First-principles data

crystal & symmetry & system & method & remark & result & experiment \\
\hline
Au2CdSnS3Te & Cm & - & r²SCAN & - & density of states within about 0.2 eV of the Fermi energy 0.038 states/eV per atom & - \\
TiIrRhSn & I$\bar{4}$m2 & - & SevenNet-0 (machine-learned potential) & - & shear modulus (VRH average) 35.35 GPa; Hill Young's modulus E$_H$ 99.52 GPa; single-crystal elastic constant C11 210.6 GPa; single-crystal elastic constant C12 137.7 GPa; single-crystal elastic constant C13 177.9 GPa; single-crystal elastic constant C33 262.0 GPa & - \\
Sr2AuBi & Fm-3m & - & HSE06 & - & calculated bandgap 0.65 eV & - \\
NbCu$_3$ & Pm$\bar{3}$m & - & rSCAN & - & density of states within about 0.2 eV of the Fermi energy 1.637 states/eV per atom; average v$_F$ 2.098 10⁵ m/s & - \\
CdZn3STe3 & Amm2 & - & Stillinger-Weber (force field) & - & B$_0$ 59 GPa & - \\
Ta4NiIr7 & C2/m & - & HSE06 & without LO-TO splitting & top zone-centre optical mode 216 cm-1 & - \\
ScBiSe$_2$Cl$_2$ & Cm & - & HSE06+D3(BJ) & - & calculated bandgap 2.71 eV & - \\
CuBiTe & Pmn2$_1$ & - & r2SCAN+rVV10 & - & calculated bandgap 0.00 eV & - \\
ScPt$_2$Zn & I4/mmm & - & MACE-MPA-0 (machine-learned potential) & without LO-TO splitting & top zone-centre optical mode 247 cm-1 & - \\
BaMgAsBr & P4/nmm & (110) biaxial strain, ε = -1% & GGA-PBEsol & without LO-TO splitting & top zone-centre optical mode 270 cm-1 & - \\
Sr$_2$AuAl & R3m & - & r²SCAN & - & electrical resistivity at 300 K 34.9 uOhm cm & - \\
Cu$_2$Al & C2/m & in the unit cell of Ag$_2$Al & SG4 & - & density of states within about 0.2 eV of the Fermi energy 0.341 states/eV per atom & - \\
MoGe & P4/nmm & - & GGA-PBEsol & - & volume 14.9 A^3/atom & - \\
RbAu & Fm$\bar{3}$m & - & HSE06 & - & ρ 5.149 g cm⁻³; average nearest-neighbour interatomic distance 3.571 Å; unit cell dimension a 7.142 Å; average of the 6 shortest interatomic distances from the Rb site 3.571 Å & RbAu (CsCl type, Pm-3m): density = 6.78 g/cm³ \\
Ba$_3$In$_2$As$_3$P & C2 & - & HISS & - & calculated bandgap 1.78 eV & - \\
Ga$_3$BAs$_4$ & P$\bar{4}$m2 & - & HSE06 & - & ρ 5.293 g cm⁻³; average nearest-neighbour interatomic distance 2.342 Å; unit cell dimension a 3.832 Å; unit-cell edge length c 11.11 Å; average of the 4 shortest interatomic distances from the As site 2.369 Å & - \\